Simulation summary

[r2SCAN] Ir₃Nd₅ (space group I4/mcm, tetragonal): volume = 25.1 Å³ per atom
[r2SCAN] cubic molybdenum monocarbide, no spin: energy of formation = 0.16 eV per atom [measured: MoC (phase not stated): formation enthalpy = -8.368 kJ/mol (298 K)]